{"formula": "β-Si3N4", "case": "H_i–B_Si, charge-state-specific ground-state geometry", "xc": "HSE", "remark": "the pair may not be bound; not checked against measurements", "variation in defect formation energy with Fermi level at the top of the valence band, charge state -2, isotropic volume change of -1.5% [meV]": -17, "variation in defect formation energy with Fermi level at the top of the valence band, charge state -2, isotropic volume change of +1.5% [meV]": 2, "ΔE_form (-2% biaxial strain, (001) plane, q = -2, E_F at VBM) [meV]": 110, "ΔE_form (+2% biaxial strain, (001) plane, q = -2, E_F at VBM) [meV]": -241, "strain-induced shift in formation energy for the lowest-energy defect orientation, uniaxial stress along [100], -1% strain, q = -2, E_F = E_VBM [meV]": -10, "strain-induced shift in formation energy for the lowest-energy defect orientation, uniaxial stress along [100], +1% strain, q = -2, E_F = E_VBM [meV]": -84}
{"formula": "decomposition of surface-bound HCOOH to surface-bound CHOH and O on Mo(110) with 5.3 coadsorbed Br atoms per nm²", "case": "lateral cell area: 1.12 nm²", "xc": "r2SCAN+rVV10//rev-vdW-DF2", "remark": "the same calculation in rev-vdW-DF2 missed its lab check on clean surfaces' barriers; the layer rearranges into a higher form than its reference, and a lower one may exist; an adsorbed state may be short-lived; the barrier may be too high, as the path starts above the reactants' lowest state", "reverse barrier height, E_b,rev, from products at infinite separation on the surface [eV]": 1.34}
{"formula": "gaseous SiF3(Me-amd)", "case": "name: (N,N'-dimethylacetamidinato)trifluorosilane", "xc": "binary-encounter-Bethe (BEB) theory on Hartree-Fock orbitals with an ωB97M-V threshold", "remark": "not checked against measurements", "σ_ion (total, electron impact, 10 eV) [Å²]": 0.157, "σ_ion (total, electron impact, 12 eV) [Å²]": 0.443, "σ_ion (total, electron impact, 15 eV) [Å²]": 1.06, "σ_ion (total, electron impact, 20 eV) [Å²]": 3.61, "σ_ion (total, electron impact, 30 eV) [Å²]": 9.24, "σ_ion (total, electron impact, 50 eV) [Å²]": 15.0}
{"formula": "α-cristobalite SiO2(101) surface with 4.9 single silanol groups per nm²", "case": "surface O atom (bonded to H and Si, and to Ti of the adsorbate; 0.1 Å above the adsorbate-free surface's top heavy atom) beside intact adsorbed Ti(OEt)4, 0.61 nm⁻² coverage", "xc": "PBEsol ΔSCF on r2SCAN+rVV10 geometries", "remark": "its lab check passed, but had no case like this", "O 1s core ionization energy (relative to the vacuum level of the surface with no adsorbate, calibrated using one experimental peak) [eV]": 538.46, "O 1s chemical shift referenced to the substrate's own O 1s line [eV]": 0.51}
{"formula": "dissociation of adsorbed CH3C(N)NC(CH2)O into adsorbed CH3C(N)NCCH2 and O on Cu(111)", "xc": "rev-vdW-DF2", "remark": "not checked against measurements", "ΔE_rxn (species adsorbed separately) [eV]": 1.02}
{"formula": "monoclinic HfO2", "case": "Be_Hf defect, C1 geometry, q = -2", "xc": "r²SCAN", "interatomic distance d_Be–O from the defect Be, averaged over 3 adjacent O atoms [Å]": 1.554, "net integrated spin magnetization [μ_B]": 0}
{"formula": "reaction SiBr* → Br* + Si* on Si-terminated hexagonal MoSi2(10-11)", "xc": "harmonic transition-state theory on r2SCAN+rVV10//rev-vdW-DF2", "remark": "the same calculation in rev-vdW-DF2 missed its lab check on barriers", "log10(k_f/s⁻¹) at 200 °C": 5.4, "log10(k_f/s⁻¹) at 300 °C": 6.6, "log10(k_f/s⁻¹) at 400 °C": 7.5}
{"formula": "Ge-doped tetragonal ZrO2 (P42/nmc) with 6.25% of the cation sites substituted", "case": "epitaxially strained to the (111) plane of the polar phase at 0% biaxial strain, in its own lowest-energy orientation, single Zr30Ge2O64 SQS", "xc": "r2SCAN+rVV10", "effective CN of Ge": 4.0, "mean interatomic distance from Ge to its bonded neighbors [Å]": 1.800, "effective CN of Zr": 6.5, "mean interatomic distance from Zr to its bonded neighbors [Å]": 2.143, "effective CN of O": 3.0, "mean interatomic distance from O to its bonded neighbors [Å]": 2.102}
{"formula": "HF2⁻-mediated Nb–O bond scission in the Nb2O5 model cluster NbO(OH)2-ONbO(OH)2 in water", "case": "3 additional explicit H₂O, etchant at 1 mol L⁻¹, path starting with binding of the new group at the metal center", "xc": "ωB97M-V/SMD//B3LYP-D4", "remark": "this method missed its lab check; includes the metal's uptake of water; the metal may hold too few waters; forms with a further bridge, which can be much lower, were left out", "relative electronic energy of the pre-reactive complex (separated reactants set to zero) [kJ/mol]": -96.1, "electronic energy of TS1 (Nb–F bond formation and H transfer) relative to the separated reactants [kJ/mol]": -96.3, "electronic energy of INT1 (scissile bond intact, new group other than water bound to the metal) relative to the isolated reactants [kJ/mol]": -159.1, "relative electronic energy of TS2 (Nb–F bond forming, separated reactants = 0) [kJ/mol]": -119.7, "electronic energy, with respect to the isolated reactants, of the second intermediate with the bond unbroken and a new group other than H2O bound to the metal centre [kJ/mol]": -184.8, "relative electronic energy of TS3 (H transfer, separated reactants set to zero) [kJ/mol]": -128.9}
{"formula": "amorphous In-Ga-Zn oxide (In:Ga:Zn = 1:1:4)", "case": "O atom (neighbours Zn at 1.97 Å (which has 5 O), Zn at 1.97 Å (4 O), Zn at 2.00 Å (4 O); H at 2.26 Å; 2.26 Å from the defect) with the most spin in its sphere at interstitial H (charge 0; as H on metal; nearest metals Zn at 1.8 Å, Zn at 1.9 Å, Zn at 2.9 Å, Zn at 2.9 Å and Ga at 3.2 Å)", "xc": "r²SCAN", "remark": "a learned potential made the glass; this form is never the stable one in HSE06", "s-like net spin within the atom's PAW radius [electrons]": 0.008, "n_p↑ − n_p↓ within the atomic PAW sphere [electrons]": 0.240}
{"formula": "Si-I", "case": "O_i–In_Si, charge 0, Cs symmetry, local vibrational mode: the highest of 2, an asymmetric Si-O-Si stretch", "xc": "PBEsol at r2SCAN's lattice", "harmonic mode frequency ω (64-site supercell, Brillouin zone sampled at one point) [cm⁻¹]": 1002}
{"formula": "dissociation of adsorbed CH2N into adsorbed CH2 and N on Ru(10-15)", "xc": "RPBE//rev-vdW-DF2", "remark": "not checked against measurements", "ΔE_rxn (species adsorbed separately) [eV]": -0.48}